{"compound": "Bi3 O2 S3", "space_group": "I4/mmm", "system": "(001) plane strained biaxially by +1.6%", "method": "HSE06+D3(BJ)", "remark": "without LO-TO splitting", "ω_max(Γ) [1/cm]": 555}
{"compound": "Ni4 O8 Sr1", "space_group": "R3̄m", "method": "r2SCAN meta-GGA", "remark": "without LO-TO splitting", "ω_max(Γ) [1/cm]": 640}
{"compound": "rock-salt yttrium nitride", "system": "[001]–[110] shear strain: +1.2%", "method": "rVV10", "remark": "without LO-TO splitting", "ω_max(Γ) [1/cm]": 189}
{"compound": "HfSi2C3", "space_group": "Imm2", "method": "r2SCAN meta-GGA", "remark": "without LO-TO splitting", "ω_max(Γ) [1/cm]": 800}
{"compound": "Ba1 F5 Y1", "space_group": "P4/mmm", "method": "r²SCAN+D3(BJ)", "remark": "without LO-TO splitting", "ω_max(Γ) [1/cm]": 441}
{"compound": "PdSn2", "space_group": "I4/mcm", "method": "HSE06 hybrid DFT", "remark": "without LO-TO splitting", "ω_max(Γ) [1/cm]": 183}
{"compound": "ordered InTa₀.₅Nb₀.₅O₄", "space_group": "P2", "method": "r2SCAN meta-GGA", "remark": "without LO-TO splitting", "ω_max(Γ) [1/cm]": 815}
{"compound": "N1 Sn1 Ti2", "space_group": "P6₃/mmc", "method": "GGA-PBEsol", "remark": "without LO-TO splitting", "ω_max(Γ) [1/cm]": 595}
{"compound": "Be1 Cd1 Se1 Te1", "space_group": "Pmm2", "system": "(100) plane strained biaxially by +1%", "method": "GGA-PBEsol", "remark": "without LO-TO splitting", "ω_max(Γ) [1/cm]": 459}
{"compound": "CrB-type NbB", "space_group": "Cmcm", "system": "+1.6% biaxial strain in the (001) plane, other dimensions held", "method": "SevenNet-0 (machine-learned potential)", "remark": "without LO-TO splitting", "ω_max(Γ) [1/cm]": 561}
{"compound": "Hf1 Nb2", "space_group": "Cmcm", "method": "r2SCAN meta-GGA", "remark": "without LO-TO splitting", "ω_max(Γ) [1/cm]": 208}
{"compound": "Mn1 Ta5", "space_group": "P4/mmm", "method": "HSE06 hybrid DFT", "remark": "without LO-TO splitting", "ω_max(Γ) [1/cm]": 268}
{"compound": "HfGaAl2", "space_group": "I4/mmm", "method": "GGA-PBEsol", "remark": "without LO-TO splitting", "ω_max(Γ) [1/cm]": 315}
{"compound": "Ti2PtNiGe2", "space_group": "P-4m2", "method": "r2SCAN meta-GGA", "remark": "without LO-TO splitting", "ω_max(Γ) [1/cm]": 298}
{"compound": "ordered Cs₂Te₀.₅Se₀.₅S₂", "space_group": "Cm", "method": "GGA-PBEsol", "remark": "without LO-TO splitting", "ω_max(Γ) [1/cm]": 355}
{"compound": "Pb1 Se2 Sn1", "space_group": "P4/mmm", "system": "(001) plane strained biaxially by +0.8%", "method": "r2SCAN meta-GGA", "remark": "without LO-TO splitting", "ω_max(Γ) [1/cm]": 91}
{"compound": "Ge1 O4 Ti1", "space_group": "Cc", "method": "GGA-PBEsol", "remark": "without LO-TO splitting", "ω_max(Γ) [1/cm]": 1003}
{"compound": "CsNaWCl6", "space_group": "P312", "method": "SevenNet-0 (machine-learned potential)", "remark": "without LO-TO splitting", "ω_max(Γ) [1/cm]": 282}
{"compound": "Cu2SnSeTe2", "space_group": "Cmc21", "method": "r2SCAN meta-GGA", "remark": "without LO-TO splitting", "ω_max(Γ) [1/cm]": 192}
{"compound": "SrCuPtSn2", "space_group": "I-4m2", "method": "PET-OMat-S (machine-learned potential)", "remark": "without LO-TO splitting", "ω_max(Γ) [1/cm]": 176}
{"compound": "Nb1 V1 W1", "space_group": "P3̄m1", "system": "[0001]–[11̄00] shear strain: +3.6%", "method": "GGA-PBEsol", "remark": "without LO-TO splitting", "ω_max(Γ) [1/cm]": 275}
{"compound": "Hg3 Mg2 Se3 Sn1 Te3", "space_group": "Cm", "method": "GGA-PBEsol", "remark": "without LO-TO splitting", "ω_max(Γ) [1/cm]": 273}
{"compound": "As4 Be1 Hg1 Pb2", "space_group": "I4̄2m", "method": "r2SCAN meta-GGA", "remark": "without LO-TO splitting", "ω_max(Γ) [1/cm]": 468}
{"compound": "Cd2 Hg1 S1 Se2", "space_group": "Cmc2₁", "method": "r2SCAN meta-GGA", "remark": "without LO-TO splitting", "ω_max(Γ) [1/cm]": 269}
{"compound": "Co1 Fe1 Ni2", "space_group": "P4/mmm", "system": "(001) biaxial strain, ε∥ = +2%, ε⊥ = 0", "method": "r2SCAN meta-GGA", "remark": "without LO-TO splitting", "ω_max(Γ) [1/cm]": 273}
{"compound": "Au1 Ba2 P1", "space_group": "Fm3̄m", "method": "PET-OMat-S (machine-learned potential)", "remark": "without LO-TO splitting", "ω_max(Γ) [1/cm]": 126}
{"compound": "Lu2 N3 Zr1", "space_group": "P3̄m1", "method": "GGA-PBEsol", "remark": "without LO-TO splitting", "ω_max(Γ) [1/cm]": 544}
{"compound": "NiTa7", "space_group": "P4/mmm", "system": "on the lattice of TiTa7", "method": "PET-OMat-S (machine-learned potential)", "remark": "without LO-TO splitting", "ω_max(Γ) [1/cm]": 161}
{"compound": "stannite-type Cu₂HgSnSe₄", "system": "[001]–[110] shear strain: +1.5%", "method": "PET-MAD-S 1.6+D3(BJ) (machine-learned potential)", "remark": "without LO-TO splitting", "ω_max(Γ) [1/cm]": 226}
{"compound": "Ag1 In5 S4 Se4", "space_group": "P4̄2m", "method": "r2SCAN meta-GGA", "remark": "without LO-TO splitting", "ω_max(Γ) [1/cm]": 321}
{"compound": "Ge3Si2C", "space_group": "P3m1", "system": "+1% biaxial strain in the (10-10) plane, other dimensions held", "method": "GGA-PBEsol", "remark": "without LO-TO splitting", "ω_max(Γ) [1/cm]": 723}
{"compound": "FeCo4", "space_group": "R-3m", "method": "r2SCAN meta-GGA", "remark": "without LO-TO splitting", "ω_max(Γ) [1/cm]": 309}